compound; case; functional; remark; result
bare Mo(110); "reaction SiH2(NEt2)2 → C8H21N2Si* + H* (by C-H scission; SiH2(NEt2)2 = bis(diethylamino)silane) at a full inhibitor layer of aniline (bound by aniline → C6H6N* + ½ H2; 2.6 per nm²), 1.54 nm² cell"; r2SCAN+rVV10; -; "Bader charge of the reacting C atom at the transition state -0.22 e; Bader charge of the reacting H atom at the transition state -0.20 e"
clean Ru(0001); "reaction RuCpEt(CO)2 → Ru(C5H5)Et(CO)* + CO* (RuCpEt(CO)2 = dicarbonyl(cyclopentadienyl)(ethyl)ruthenium) at a full inhibitor layer of aniline (bound by aniline → C6H6N* + ½ H2; 1.9 per nm²), less one molecule per cell,, surface cell area 1.57 nm²"; r2SCAN+rVV10; -; Bader charge of the reacting C atom at the transition state 0.71 e
bare W(110); "reaction Mo(cht)(CO)3 → C10H7MoO3* + H* (by C-H scission; Mo(cht)(CO)3 = tricarbonyl(cycloheptatriene)molybdenum) at a full inhibitor layer of 3-hexyne (bound by hexyne → C6H9* + ½ H2; 3.4 per nm²), less one molecule per cell,, 1.48 nm² cell"; r2SCAN+rVV10; other bonds change too; "Bader charge of the reacting C atom at the transition state -0.49 e; Bader charge of the reacting H atom at the transition state -0.17 e"
clean Cu(111); "reaction Hf(NMe2)4 → C8H23HfN4* + H* (by C-H scission; Hf(NMe2)4 = tetrakis(dimethylamido)hafnium) at a full inhibitor layer of hexafluoroacetylacetone (enol) (bound by Hhfac → C5HO2F6* + ½ H2; 2.7 per nm²), less one molecule per cell,, surface cell area 1.48 nm²"; r2SCAN+rVV10; "an unconfirmed saddle; the inhibitors move aside, over an unknown barrier"; "Bader charge of the reacting C atom at the transition state 0.56 e; Bader charge of the reacting H atom at the transition state -0.21 e"